DFT results

| formula | symmetry | system | theory | result |
|---|---|---|---|---|
| BaCrN2 | Cmce, no. 64 | - | r²SCAN | maximum on-site magnetic moment 1.03 μB; saturation magnetization 0.00 T; magnitude of the spin polarization at the Fermi level 0.00 %; ferromagnetic stabilization energy relative to the lowest competing magnetic order -81 meV per magnetic atom |
| CrGeO2 | R-3m, no. 166 | - | r²SCAN | density ρ 5.56 g/cm3; E_hull (compound itself excluded from the hull) 149 meV/atom; energy of cohesion 4.98 eV per atom; N(E_F) 0.10 per eV per atom |
| beta-N4Si3 | - | iron substituting for silicon (Fe_Si) | the study of a defect (r²SCAN, against HSE06's band edges) | defect formation energy E_f (E_F at midgap, most favorable chemical potentials) 1.78 eV |
| MgB2O4 | Pbcn | neutral B vacancy, B-rich | r²SCAN | E_f 8.99 eV |
| Al2BaCu3 | Cmcm, no. 63 | - | r²SCAN | volume 18.7 Å³/atom |
| Mg2ZrO4 | C2/m | interstitial P | r²SCAN, against HSE06's band edges | donor ionisation energy (E_C − E_D) 1.86 eV; E_A − E_V 3.70 eV; distance of the deepest charge transition level from the closer band edge 2.61 eV |
| Zr2BN | P4/mmm | - | r²SCAN | magnetic moment 0.00 μ_B/atom |
| PdSi64 | P-43m, no. 215 | iron at an interstitial site (Fe_i) | r²SCAN, against HSE06's band edges | donor ionisation energy (E_C − E_D) 0.52 eV; distance of the deepest charge transition level from the closer band edge 0.52 eV |